Computed values

Calculations on Na2BiCu4O8 (P21/c) with DFT (r2SCAN) yield a D_calc of 5.66 g/cm3, an energy relative to the most stable decomposition products of 45 meV atom⁻¹, a cohesive energy per atom of 3.86 eV per atom and a density of states at the Fermi level of 0.22 per eV per atom.
Calculations on Cd2Sn2SbAs3 (C2) with r²SCAN+rVV10 yield a D_calc of 5.69 g/cm3, an energy relative to the most stable decomposition products of 11 meV atom⁻¹ and a cohesive energy per atom of 2.82 eV per atom.
With DFT (r2SCAN), we obtain for AuScO2 (R-3m) a D_calc of 8.24 g/cm3 and a cohesive energy per atom of 5.71 eV per atom.
With r²SCAN+rVV10, we obtain for TcIn26P26Se (F-43m) a D_calc of 4.78 g/cm3 and a cohesive energy per atom of 3.47 eV per atom.
Calculations on Sm2SiO4(SeO4) (P-1) with r²SCAN+rVV10 yield a D_calc of 5.99 g/cm3 and an energy relative to the most stable decomposition products of -13 meV atom⁻¹.
With DFT (r2SCAN), we obtain for Sc2NbGaC2 (P63/mmc) a D_calc of 5.22 g/cm3, an energy relative to the most stable decomposition products of -1 meV atom⁻¹, a cohesive energy per atom of 6.17 eV per atom and a density of states at the Fermi level of 0.31 per eV per atom.
With r²SCAN+U+rVV10, we obtain for MnInGaS4 (P3m1) a D_calc of 4.02 g/cm3, an energy relative to the most stable decomposition products of 105 meV atom⁻¹ and a density of states at the Fermi level of 0.05 per eV per atom.
Calculations on Hf3Te2 (I4/mmm) with optB86b-vdW yield a D_calc of 10.75 g/cm3, an energy relative to the most stable decomposition products of -13 meV atom⁻¹ and a density of states at the Fermi level of 0.46 per eV per atom.
With r²SCAN+rVV10, we obtain for RbGa3F8 (P4/nmm) a D_calc of 4.42 g/cm3, an energy relative to the most stable decomposition products of 44 meV atom⁻¹ and a cohesive energy per atom of 4.22 eV per atom.
With DFT (r2SCAN), we obtain for Cu3HgSe4 (P-43m) a D_calc of 6.63 g/cm3, a cohesive energy per atom of 2.96 eV per atom and a density of states at the Fermi level of 0.73 per eV per atom.
With DFT (r2SCAN), we obtain for SrBe4O5 (Pnna) a D_calc of 3.70 g/cm3, an energy relative to the most stable decomposition products of 135 meV atom⁻¹ and a cohesive energy per atom of 5.97 eV per atom.
With DFT (r2SCAN), we obtain for InRh(BO3)2 (R-3) a D_calc of 5.70 g/cm3, an energy relative to the most stable decomposition products of 14 meV atom⁻¹ and a cohesive energy per atom of 5.73 eV per atom.
With DFT (r2SCAN), we obtain for NaHf2Be3 (R-3m) a D_calc of 6.24 g/cm3, an energy relative to the most stable decomposition products of 166 meV atom⁻¹, a cohesive energy per atom of 4.18 eV per atom and a density of states at the Fermi level of 0.61 per eV per atom.
Calculations on Mg2RhCuSb2 (P-4m2) with r²SCAN+rVV10 yield a D_calc of 6.48 g/cm3, a cohesive energy per atom of 3.64 eV per atom and a density of states at the Fermi level of 0.352 per eV per atom.
Calculations on AgNpO4 (P21/c) with DFT (r2SCAN) yield a D_calc of 8.19 g/cm3, an energy relative to the most stable decomposition products of 40 meV atom⁻¹ and a cohesive energy per atom of 5.10 eV per atom.
Calculations on Li2Sn3O7 (P-1) with r²SCAN+rVV10 yield a D_calc of 5.62 g/cm3, an energy relative to the most stable decomposition products of 91 meV atom⁻¹ and a cohesive energy per atom of 4.74 eV per atom.